Computed values

compound; functional; minimum distance across the interface d_min [Å]; interface dipole barrier [eV]
Mo2N(001)/Ba2CaWO6(110); r2SCAN+rVV10; 2.08; 0.551
Ag(111)/Sm2O2S(0001); r2SCAN+rVV10; 2.49; 0.999